DFT results

1. SrAl2TeO6 in C2/c: r2SCAN meta-GGA mean onsite force constant of the strontium atoms 140 N/m, mean onsite force constant of the aluminum atoms 423 N/m, mean onsite force constant of the tellurium atoms 453 N/m, mean onsite force constant of the oxygen atoms 245 N/m
2. As4 Ba4 Zr1 in P4_2/nmc: r2SCAN+rVV10 mean onsite force constant of the barium atoms 55 N/m, mean onsite force constant of the zirconium atoms 220 N/m, mean onsite force constant of the arsenic atoms 86 N/m
3. Dy3 Ga2 Ni6 in Im-3m: r2SCAN meta-GGA mean onsite force constant of the dysprosium atoms 114 N/m, mean onsite force constant of the nickel atoms 104 N/m, mean onsite force constant of the gallium atoms 131 N/m
4. C3 Ga2 Hf5 in R-3m: r2SCAN meta-GGA mean onsite force constant of the hafnium atoms 265 N/m, mean onsite force constant of the gallium atoms 80 N/m, mean onsite force constant of the carbon atoms 242 N/m
5. Ag2 Sn1 Te4 Zn1 in I-42m: r2SCAN+rVV10 mean onsite force constant of the silver atoms 57 N/m, mean onsite force constant of the zinc atoms 74 N/m, mean onsite force constant of the tin atoms 138 N/m, mean onsite force constant of the tellurium atoms 109 N/m
6. Ni2 O6 Sn1 Zr1 in R3: r2SCAN+U mean onsite force constant of the nickel atoms 191 N/m, mean onsite force constant of the zirconium atoms 332 N/m, mean onsite force constant of the tin atoms 411 N/m, mean onsite force constant of the oxygen atoms 206 N/m
7. LaFeTeO6 in P-31c: r2SCAN+U mean onsite force constant of the lanthanum atoms 144 N/m, mean onsite force constant of the iron atoms 266 N/m, mean onsite force constant of the tellurium atoms 740 N/m, mean onsite force constant of the oxygen atoms 213 N/m
8. Sb4Te3Se3 in Cm: r2SCAN+rVV10 mean onsite force constant of the antimony atoms 74 N/m, mean onsite force constant of the tellurium atoms 75 N/m, mean onsite force constant of the selenium atoms 60 N/m
9. titanium trialuminide in I4/mmm: r2SCAN meta-GGA mean onsite force constant of the titanium atoms 187 N/m, mean onsite force constant of the aluminum atoms 126 N/m
10. B3 La1 O10 Sr4 in Cm: r2SCAN meta-GGA mean onsite force constant of the strontium atoms 128 N/m, mean onsite force constant of the lanthanum atoms 190 N/m, mean onsite force constant of the boron atoms 604 N/m, mean onsite force constant of the oxygen atoms 267 N/m
11. ordered CdSe0.5S0.5 in P-4m2: r2SCAN+rVV10 mean onsite force constant of the cadmium atoms 93 N/m, mean onsite force constant of the selenium atoms 124 N/m, mean onsite force constant of the sulfur atoms 122 N/m
12. BaIr2In9 in P6/mmm: r2SCAN meta-GGA mean onsite force constant of the barium atoms 23 N/m, mean onsite force constant of the iridium atoms 202 N/m, mean onsite force constant of the indium atoms 97 N/m
13. Be1 Cd3 S4 in P-43m: r2SCAN meta-GGA mean onsite force constant of the cadmium atoms 100 N/m, mean onsite force constant of the beryllium atoms 101 N/m, mean onsite force constant of the sulfur atoms 136 N/m
14. CaAl9ZrO15(BO3) in P63/m: r2SCAN meta-GGA mean onsite force constant of the calcium atoms 122 N/m, mean onsite force constant of the aluminum atoms 338 N/m, mean onsite force constant of the zirconium atoms 441 N/m, mean onsite force constant of the boron atoms 661 N/m, mean onsite force constant of the oxygen atoms 301 N/m
15. Ag3 In2 O12 P3 in C2/c: r2SCAN meta-GGA mean onsite force constant of the silver atoms 45 N/m, mean onsite force constant of the indium atoms 261 N/m, mean onsite force constant of the phosphorus atoms 953 N/m, mean onsite force constant of the oxygen atoms 322 N/m
16. Be1 Cd1 S2 in P-4m2: r2SCAN meta-GGA mean onsite force constant of the cadmium atoms 114 N/m, mean onsite force constant of the beryllium atoms 103 N/m, mean onsite force constant of the sulfur atoms 150 N/m
17. Ge1 Pd1 Sc1 in P-62m: r2SCAN meta-GGA mean onsite force constant of the scandium atoms 106 N/m, mean onsite force constant of the palladium atoms 100 N/m, mean onsite force constant of the germanium atoms 147 N/m
18. CsNaTe in P4/nmm: r2SCAN+rVV10 mean onsite force constant of the cesium atoms 23 N/m, mean onsite force constant of the sodium atoms 32 N/m, mean onsite force constant of the tellurium atoms 46 N/m
19. MgMnN2 in R-3m: r2SCAN meta-GGA mean onsite force constant of the magnesium atoms 174 N/m, mean onsite force constant of the manganese atoms 299 N/m, mean onsite force constant of the nitrogen atoms 251 N/m
20. Mn1 O6 Pt1 Te1 in P-31c: r2SCAN+U mean onsite force constant of the manganese atoms 101 N/m, mean onsite force constant of the platinum atoms 739 N/m, mean onsite force constant of the tellurium atoms 673 N/m, mean onsite force constant of the oxygen atoms 243 N/m
21. N11 Si6 Y3 in P4bm: r2SCAN meta-GGA mean onsite force constant of the yttrium atoms 182 N/m, mean onsite force constant of the silicon atoms 596 N/m, mean onsite force constant of the nitrogen atoms 383 N/m
22. Cr3 In1 Mg2 S8 in R-3m: r2SCAN meta-GGA mean onsite force constant of the magnesium atoms 107 N/m, mean onsite force constant of the indium atoms 145 N/m, mean onsite force constant of the chromium atoms 183 N/m, mean onsite force constant of the sulfur atoms 140 N/m
23. Ac1 Bi2 Li2 Na1 in P-3m1: r2SCAN+rVV10 mean onsite force constant of the sodium atoms 32 N/m, mean onsite force constant of the lithium atoms 34 N/m, mean onsite force constant of the actinium atoms 77 N/m, mean onsite force constant of the bismuth atoms 71 N/m
24. Ag2CdZn3Ga2S8 in P1: r2SCAN meta-GGA mean onsite force constant of the silver atoms 50 N/m, mean onsite force constant of the cadmium atoms 101 N/m, mean onsite force constant of the zinc atoms 101 N/m, mean onsite force constant of the gallium atoms 184 N/m, mean onsite force constant of the sulfur atoms 148 N/m